{"formula": "hydroxylated α-cristobalite SiO2(101) (single silanols, 4.9 OH/nm²)", "case": "band of the bend of OH bonded to Si (mixed with the Si-O stretch of OH bonded to Si; motion of the slab's own bonds; one mode per cell) at the reacting site before the step O-H* + Ir(MeCp)(chd) → O-Ir(chd)* + MeCpH (chd = 1,3-cyclohexadiene), cell area 1.6 nm²", "xc": "rev-vdW-DF2", "remark": "not checked against measurements", "out-of-plane IR intensity per cell [km/mol]": 5.8}
{"formula": "clean Si0.25Ge0.75(001)-2×1", "case": "band of the scissor of AsH2 bonded to Si (one mode per cell) at the reacting site after the step AsH3(g) → AsH2* + H* (at the two atoms of one dimer (bare Si and bare Si)), 2.5 nm² cell", "xc": "r2SCAN+rVV10", "remark": "not checked against measurements; the product may have lower forms", "out-of-plane IR intensity per cell [km/mol]": 0.9}
{"formula": "hydroxylated m-ZrO2(001) surface at a bridging OH coverage of 7.5 nm⁻²", "case": "band of the symmetric Zr-O stretch of OH bonded to Hf and two Zr (one mode per cell) at the reacting site after the step O-H* + HfCl4 → O-HfCl3* + HCl, cell area 1.1 nm²", "xc": "DFT-PBEsol", "remark": "not checked against measurements; the product may have lower forms; less sure, as it couples to atoms that were held", "out-of-plane IR intensity per cell [km/mol]": 12}
{"formula": "Ir(111), with a quarter layer of O in fcc hollows (2×2)", "case": "band of the bend of CH bonded to two C and Ru (mixed with the C-C stretch of CH bonded to two C and Ru; the highest in wavenumber of 6 such; 2 modes per cell) at the reacting site after the step RuCp2 → Ru(C5H5)* + C5H5*, 1.0 nm² cell", "xc": "DFT-PBEsol", "remark": "not checked against measurements; the product may have lower forms", "out-of-plane IR intensity per cell [km/mol]": 0.3}
{"formula": "hexagonal La2O3(0001) hydroxylated to 10.0 OH groups per nm²", "case": "band of the O-H stretch of weakly hydrogen-bonded OH bonded to three La (the higher in wavenumber of 2 such; 2 modes per cell) at the reacting site before the step O-H* + MoO2Cl2 → O-MoO2Cl* + HCl, cell area 1.2 nm²", "xc": "rev-vdW-DF2", "remark": "not checked against measurements; one of several forms of this termination", "out-of-plane IR intensity per cell [km/mol]": 10}
{"formula": "hydroxyl-terminated α-Al2O3(0001) (15.3 μ-OH/nm²)", "case": "band of the antisymmetric Hf-O stretch of OH bonded to Hf (the lower in wavenumber of 2 such; one mode per cell) at the reacting site before the step O-H* + O-Hf(OH)3* → (O)2Hf(OH)2* + H2O (earlier: HfCl4 binds at O-H and loses Cl as HCl, then H2O replaces the grafted group's Cl with OH, releasing HCl (three times)), cell area 1.4 nm²", "xc": "DFT-PBEsol", "remark": "not checked against measurements; less sure, as it couples to atoms that were held; rough, from few k-points", "I_IR per cell (in-plane, x + y) [km/mol]": 220}
{"formula": "β-Si3N4(0001) with 6.0 NH2/nm² and 6.0 NH/nm²", "case": "band of the symmetric N-H stretch of NH2 bonded to Hf (3 modes per cell) at the reacting site before the step N-H* + N-Hf(NH2)3* → (N)2Hf(NH2)2* + NH3 (earlier: HfCl4 binds at N-H and loses Cl as HCl, then NH3 replaces the grafted group's Cl with NH2, releasing HCl (three times)), cell area 1.5 nm²", "xc": "DFT-PBEsol", "remark": "not checked against measurements", "out-of-plane IR intensity per cell [km/mol]": 0.3}
{"formula": "pristine Ru(0001)", "case": "band of the C-H stretch of CH3 bonded to two Ru (the higher in wavenumber of 2 such; one mode per cell) at the reacting site after the step AlMe3 → AlMe2* + Me*, cell area 1.0 nm²", "xc": "r2SCAN+rVV10", "remark": "not checked against measurements; the product may have lower forms", "out-of-plane IR intensity per cell [km/mol]": 2.2}
{"formula": "(2×1)-reconstructed Si(100) surface with each dimer atom capped by a single H", "case": "band of the C-C stretch of CH bonded to two C (mixed with the bend of CH bonded to two C; the highest in wavenumber of 4 such; 2 modes per cell) at the reacting site after the step Si-H* + SiPh(OMe)3 → Si-SiPh(OMe)2* + MeOH, cell area 1.2 nm²", "xc": "r2SCAN+rVV10", "remark": "not checked against measurements; the product may have lower forms", "out-of-plane IR intensity per cell [km/mol]": 0.3}
{"formula": "(0001) facet of hexagonal wurtzite ZnO hydroxylated to 5.6 bridging OH sites per nm²", "case": "band of the Zn-O stretch of OH bonded to Mo and Zn (one mode per cell) at the reacting site after the step O-H* + MoO2Cl2 → O-MoO2Cl* + HCl, cell area 1.1 nm²", "xc": "DFT-PBEsol", "remark": "not checked against measurements; the slab has an unscreened polarization field; the product may have lower forms; rough, from few k-points", "I_IR per cell (in-plane, x + y) [km/mol]": 3.5}
{"formula": "amorphous InGaZnO4 with 6.9 OH per nm²", "case": "band of the bend of OH bonded to Sn (one mode per cell) at the reacting site after the step O-SnMe3* + H2O → O-SnMe2(OH)* + CH4 (earlier: SnMe4 binds at O-H and loses Me as CH4), 1.2 nm² cell", "xc": "r2SCAN+rVV10", "remark": "not checked against measurements; one small patch, and a learned potential made the glass; the product may have lower forms", "out-of-plane IR intensity per cell [km/mol]": 0.1}
{"formula": "pristine Rh(111)", "case": "band of the C-C stretch of CH bonded to two C and Rh (mixed with the skeletal bend at Rh bonded to two C and 9 Rh; the lower in wavenumber of 2 such; one mode per cell) at the reacting site before the step C5H5* + H* → CpH (earlier: CpH dissociates at a bond to H), cell area 1.0 nm²", "xc": "DFT-PBEsol", "remark": "not checked against measurements", "out-of-plane IR intensity per cell [km/mol]": 0.8}
{"formula": "otherwise H-terminated Ge(110)", "case": "band of the symmetric stretch of H bonded to B and Ge (one mode per cell) at the reacting site after the step B2H6(g) → BH3* + BH3(g) (at two bonded surface atoms (bare Ge and bare Ge)), cell area 1.4 nm²", "xc": "r2SCAN+rVV10", "remark": "not checked against measurements; the product may have lower forms", "out-of-plane IR intensity per cell [km/mol]": 2.5}
{"formula": "H-saturated Si0.5Ge0.5(100)-(2×1) with one H per dimerized surface atom", "case": "band of the antisymmetric Hf-N stretch of N bonded to two C and Hf (mixed with the rock of CH3 bonded to C; one mode per cell) at the reacting site after the step Si-H* + Hf(NEtMe)4 → Si-Hf(NEtMe)3* + HNEtMe, cell area 1.2 nm²", "xc": "r2SCAN+rVV10", "remark": "not checked against measurements; one random arrangement of the alloy; the product may have lower forms", "out-of-plane IR intensity per cell [km/mol]": 0.1}
{"formula": "AlN(10-10) passivated with one NH2 group on every outermost Al and one H atom on every outermost N", "case": "band of the wag of NH2 bonded to Al (the lower in wavenumber of 2 such; one mode per cell) at the reacting site after the step N-H* + HfCl4 → N-HfCl3* + HCl, cell area 0.9 nm²", "xc": "DFT-PBEsol", "remark": "not checked against measurements; the product may have lower forms; less sure, as it couples to atoms that were held", "out-of-plane IR intensity per cell [km/mol]": 2.0}
{"formula": "bare (010) surface of β-Ga2O3", "case": "band of the antisymmetric deformation of CH3 bonded to Si (mixed with the umbrella of CH3 bonded to N; 6 modes per cell) at the reacting site after the step SiMe3(NMe2) → SiMe3* + NMe2*, cell area 1.4 nm²", "xc": "DFT-PBEsol", "remark": "not checked against measurements; the product may have lower forms", "out-of-plane IR intensity per cell [km/mol]": 7.3}
{"formula": "pristine Mo(110)", "case": "band of the scissor of CH2 bonded to C and three Mo (one mode per cell) at the reacting site before the step Et* → CH2=CH2* + H* (earlier: Et is adsorbed alone), cell area 1.1 nm²", "xc": "DFT-PBEsol", "remark": "not checked against measurements", "out-of-plane IR intensity per cell [km/mol]": 2.8}
{"formula": "pristine W(110)", "case": "band of the antisymmetric C-H stretch of CH3 bonded to Si and W (2 modes per cell) at the reacting site after the step SiMe3(NMe2) → SiMe3* + NMe2*, cell area 1.1 nm²", "xc": "rev-vdW-DF2", "remark": "not checked against measurements; the product may have lower forms", "out-of-plane IR intensity per cell [km/mol]": 0.0}
{"formula": "(111)-oriented bixbyite Y2O3 with a hydroxylated surface (bridging OH: 3.1 nm⁻²)", "case": "band of the rock of CH3 bonded to Si (mixed with the antisymmetric Si-C stretch of CH3 bonded to Si; the 2nd highest in wavenumber of 3 such; 2 modes per cell) at the reacting site after the step O-H* + SiMe3(NMe2) → O-SiMe3* + HNMe2, cell area 1.9 nm²", "xc": "DFT-PBEsol", "remark": "not checked against measurements; the product may have lower forms", "out-of-plane IR intensity per cell [km/mol]": 6.6}